Calculated properties

According to r²SCAN+rVV10, the (101) surface of OsSb2 (Pnnm) has a surface energy of 1.49 J/m2. At the r²SCAN+rVV10 level, the (0001) facet of Cd3Br2 (P-3m1, no. 164) (remark: perhaps lowered by a distortion) shows a surface energy of 0.10 J/m2. According to DFT-r2SCAN, the (111) facet of Mg2Ni6B (Fm-3m, no. 225) has a surface energy of 2.11 J/m2. According to r²SCAN+rVV10, the (11-1) facet of Cs3TeI (P21/m, no. 11) has a surface energy of 0.19 J/m2. According to DFT-r2SCAN, the (100) surface of YThN2 (I41/amd) has a surface energy of 1.17 J/m2. At the r²SCAN+rVV10 level, the (105) facet of SrPd2Si2 (I4/mmm, no. 139) shows a surface energy of 1.28 J/m2. According to DFT-PBE, the (110) facet of LiPtAl2 (Fm-3m, no. 225) has a surface energy of 1.16 J/m2. At the DFT-PBE level, the (001) facet of Cs3Cu4Se4 (C2/m, no. 12) (another termination) (remark: perhaps lowered by a distortion) shows a surface energy of 0.16 J/m2. According to rev-vdW-DF2, the (10-12) surface of K2HfI6 (P-3) (remark: perhaps lowered by a distortion) has a surface energy of 0.12 J/m2. At the DFT-r2SCAN level, the (10-1) facet of tantalum diphosphide (C2/m, no. 12) shows a surface energy of 1.36 J/m2. According to DFT-r2SCAN, the (110) facet of LaIrSi3 (I4mm, no. 107) has a surface energy of 1.40 J/m2. At the DFT-PBE level, the (103) facet of TlNi2Se2 (I4/mmm, no. 139) (without spin polarization) shows a surface energy of 0.20 J/m2. According to DFT-r2SCAN, the (001) facet of D023 zirconium trialuminide (I4/mmm, no. 139) has a surface energy of 1.70 J/m2. According to DFT-r2SCAN, the (111) facet of Li2PtSb (F-43m, no. 216) has a surface energy of 0.59 J/m2. At the r²SCAN+rVV10 level, the (331) surface of La2PtAu (Fm-3m) shows a surface energy of 1.04 J/m2. At the DFT-r2SCAN level, the (0001) facet of Er5Pt4 (R-3m, no. 166) shows a surface energy of 0.95 J/m2.